Computed values

When a-Al21.7Si9.9Y6.5O62 is calculated with DFT-HSE06 (remark: a learned potential made the glass), the calculated gap with tail states is 5.447 eV.
When amorphous B69Mg21Si10 oxide is calculated with r²SCAN+rVV10 (remark: a learned potential made the glass), the mean Born charge (B) is 2.20 e, the mean Born charge (Mg) is 2.04 e, the mean Born charge (O) is -1.57 e and the mean Born charge (Si) is 3.21 e.
We ran DFT-r2SCAN on substitutional Ir on the Si site in a-Si2N2O (arithmetic mean over sites) (remark: the same calculation in HSE06 failed its lab check in oxides; a learned potential made the glass) and found that its transition level above valence band (+1/0) is 0.41 eV, its transition level above valence band (0/-1) is 1.54 eV and its transition level above valence band (-1/-2) is 2.62 eV.
When a-GeSiTeSe (atomic ratio Ge:Si:Te:Se = 50:14:15:21) is calculated with r²SCAN+rVV10 (remark: a learned potential made the glass; its conductivities tend to be high), the Cahill-Pohl minimum thermal conductivity at 300 K is 0.44 W/(m K), the Cahill-Pohl minimum thermal conductivity at high temperature is 0.46 W/(m K), the longitudinal speed of sound is 3.40 km/s and the transverse speed of sound is 1.93 km/s.